Calculated properties

W-Rh compound WRh (space group Pmma), +1.2% biaxial strain parallel to (010) by PET-OMat-S (machine-learned potential) → minimum optical phonon frequency ω_min at the Γ point (imaginary modes negative) 89.03 cm-1
Na4CuI5 (sodium copper iodide) (space group Immm) by PET-OMat-S (machine-learned potential) → minimum optical phonon frequency ω_min at the Γ point (imaginary modes negative) -83.48 cm-1
zinc telluride (space group P6422), +1.2% biaxial strain parallel to (11-20) by DFT (r2SCAN) → minimum optical phonon frequency ω_min at the Γ point (imaginary modes negative) 52.13 cm-1
SrCa3S4 (space group Cmmm) by MACE-MPA-0 (machine-learned potential) → minimum optical phonon frequency ω_min at the Γ point (imaginary modes negative) 97.59 cm-1
half-Heusler HfRhAs (space group F-43m) by DFT (r2SCAN) → minimum optical phonon frequency ω_min at the Γ point (imaginary modes negative) 176.3 cm-1, birefringence (n_e − n_o) 0.000
Ag3NbS2TeSe (space group Cm), -2% biaxial strain parallel to (001) by DFT-PBEsol → minimum optical phonon frequency ω_min at the Γ point (imaginary modes negative) 42.74 cm-1, average ε_∞ 6.558, mean long-wavelength refractive index 2.561
YSn2N3 (yttrium tin nitride) (space group P-3m1) by PET-OMat-S (machine-learned potential) → minimum optical phonon frequency ω_min at the Γ point (imaginary modes negative) -395.9 cm-1
KBeN (potassium beryllium nitride) (space group Cmce) by PET-OMat-S (machine-learned potential) (remark: doubtful: it relaxed to a cell whose proportions differ from the given one's by over 8%) → minimum optical phonon frequency ω_min at the Γ point (imaginary modes negative) 33.56 cm-1
aluminum arsenide (space group P42/mnm), uniaxially strained by -1.2% along [110] by DFT-PBEsol → minimum optical phonon frequency ω_min at the Γ point (imaginary modes negative) 22.67 cm-1, Tr(κ_L)/3 at room temperature 21.54 W m-1 K-1, phonon thermal conductivity κ_ph in the plane normal to c at room temperature 18.38 W m-1 K-1, phonon thermal conductivity along the c-axis at room temperature 27.88 W m-1 K-1, mean phonon thermal conductivity κ_ph at room temperature, excluding phonon-isotope scattering 21.54 W m-1 K-1; vs experiment: unstrained AlAs (F-43m): thermal conductivity = 0.8 W/(cm K) (300 K); unstrained AlAs (sphalerite, F-43m): thermal conductivity = 84 W/(m K) (300 K); unstrained AlAs (zincblende, F-43m): thermal conductivity = 0.91 W/(cm K) (300 K)
KNa2AuS2 (potassium sodium gold sulfide) (space group Pnnm) by N12 → minimum optical phonon frequency ω_min at the Γ point (imaginary modes negative) 25.43 cm-1
Al2TeS4 (space group C2/m), using the Ga2TeS4 cell parameters by HSE06+D3 → minimum optical phonon frequency ω_min at the Γ point (imaginary modes negative) -37.00 cm-1
open-framework silicon (Si24), +0.5% biaxial strain parallel to (010) by DFT (LDA) → minimum optical phonon frequency ω_min at the Γ point (imaginary modes negative) 55.75 cm-1
In3GaAl3Sb7 (space group R3m) by DFT-PBEsol → minimum optical phonon frequency ω_min at the Γ point (imaginary modes negative) 22.30 cm-1, Tr(κ_L)/3 at room temperature 9.071 W m-1 K-1, phonon thermal conductivity κ_ph in the plane normal to c at room temperature 10.58 W m-1 K-1, phonon thermal conductivity along the c-axis at room temperature 6.048 W m-1 K-1, mean phonon thermal conductivity κ_ph at room temperature, excluding phonon-isotope scattering 9.152 W m-1 K-1
ferroelectric lithium niobate (space group R3c), -1% biaxial strain parallel to (0001) by DFT (r2SCAN) → minimum optical phonon frequency ω_min at the Γ point (imaginary modes negative) 160.6 cm-1, average ε_∞ 4.918, mean long-wavelength refractive index 2.218, birefringence (n_e − n_o) -0.044; vs experiment: unstrained LiNbO3 (R3c): electronic permittivity = 4.5 (single crystal, at 1060 nm, square of refractive index at 1.06 um), refractive index = 2.2 (at 1550 nm), size of the birefringence = 0.09 (single crystal, at 589 nm)
aluminum tetraoxycarbide (space group Cmc21), uniaxially strained by +2.25% along [001] by CHGNet 0.3.0 (machine-learned potential) → minimum optical phonon frequency ω_min at the Γ point (imaginary modes negative) 112.4 cm-1
Zr-In-Ga compound ZrIn2Ga (space group I4/mmm) by DFT-PBEsol → minimum optical phonon frequency ω_min at the Γ point (imaginary modes negative) 88.38 cm-1, 300 K lattice-scattering resistivity in the basal plane 11.12 μΩ·cm, c-axis electron-phonon resistivity at room temperature 11.83 μΩ·cm, electron-phonon mass enhancement parameter λ 0.205, mean free path l_e of conduction electrons at room temperature 16.00 nm